## In3GaTeSe2S in P1
SOGGA11 results
remark: doubtful: it includes the strain energy of another functional's geometry
enthalpy of formation: -0.4 eV per atom

## YNi3B2 in P6/mmm
r2SCAN meta-GGA results
enthalpy of formation: -0.5 eV per atom

## lithium silver gold bromide (Li8AgAuBr6) in Immm, No. 71
DFT (PBEsol) results
enthalpy of formation: -1.2 eV per atom

## ordered SrTe0.8Se0.2 in C2/m, No. 12
DFT (PBEsol) results
enthalpy of formation: -1.8 eV per atom

## FeNi8Ag2 intermetallic in C2/m, No. 12
MACE-MPA-0 (machine-learned potential) results
enthalpy of formation: 0.1 eV per atom

## ordered AgAlSTe0.5Se0.5 in P1, No. 1, ordered, space group P1, 50% unlike pairs
HSE06 hybrid DFT results
enthalpy of formation: -0.6 eV per atom

## Sn3Zr2SSe9 in P3m1
PET-OMat-S+D3(BJ) (machine-learned potential) results
enthalpy of formation: -0.8 eV per atom

## Cu4HgSn intermetallic in C2/m, No. 12
BEEF-vdW results
remark: doubtful: it includes the strain energy of another functional's geometry
enthalpy of formation: 0.2 eV per atom

## zinc tin selenide (Zn3Sn2Se5) in I4/mmm, No. 139
PET-OMat-S (machine-learned potential) results
enthalpy of formation: -0.4 eV per atom

## SrInAlSe4 in P4/nbm
DFT (PBEsol) results
enthalpy of formation: -1.1 eV per atom

## Ta5Sb in P2/m
DFT-LDA results
enthalpy of formation: 0.0 eV per atom

## molybdenum iridium nickel silicide (Mo2IrNiSi2) in F-43m, No. 216
PET-OMat-S (machine-learned potential) results
enthalpy of formation: -0.1 eV per atom

## Hf8Pt intermetallic in I4/mmm, No. 139
PET-MAD-S 1.6 (machine-learned potential) results
enthalpy of formation: -0.2 eV per atom

## lead bismuth sulfide (Pb2Bi2S7) in Imma, No. 74
r2SCAN meta-GGA results
enthalpy of formation: -0.2 eV per atom

## Pb2SSe in P4/mmm
DFT-LDA results
remark: doubtful: it includes the strain energy of another functional's geometry
enthalpy of formation: -0.5 eV per atom

## Ti2TaAl3 intermetallic in Cmmm, No. 65
RPA@r2SCAN results
enthalpy of formation: -0.4 eV per atom

## Sr2In2Bi intermetallic in Cmmm, No. 65
HSE06 hybrid DFT results
remark: doubtful: it includes the strain energy of another functional's geometry
enthalpy of formation: -0.6 eV per atom

## ordered Cd3BeSe2.5Te1.5 in P3m1, No. 156
HSE06 hybrid DFT results
remark: doubtful: it includes the strain energy of another functional's geometry
enthalpy of formation: -0.6 eV per atom

## Ge3Sn5 in Fmm2
vdW-DF3-opt1 results
remark: doubtful: it includes the strain energy of another functional's geometry
enthalpy of formation: 0.0 eV per atom

## cesium potassium antimonide (CsKSb3) in Fmmm, No. 69
PET-MAD-S 1.6 (machine-learned potential) results
enthalpy of formation: -0.5 eV per atom

## Zn2TiO4 (dizinc titanate) in I4/mmm, No. 139
DFT-LDA results
remark: doubtful: it includes the strain energy of another functional's geometry
enthalpy of formation: -2.0 eV per atom
expt.: Zn2TiO4 (Fd-3m): formation enthalpy = -393.1 kcal/mol (298 K)

## Fe7Ni5 intermetallic in Pmm2, No. 25
HSE06 hybrid DFT results
remark: doubtful: it includes the strain energy of another functional's geometry
enthalpy of formation: -0.1 eV per atom

## H4GeNCl3 in R3, No. 146
r2SCAN+D3(BJ) results
enthalpy of formation: -0.8 eV per atom

## In3GaP2Sb2 in Pm
MACE-MPA-0 (machine-learned potential) results
enthalpy of formation: -0.1 eV per atom